1. carbon dioxide (CO2) in P4_2/mnm: r2SCAN+D4 (remark: doubtful) hole eff. mass (directional harmonic avg.) 3.058 m0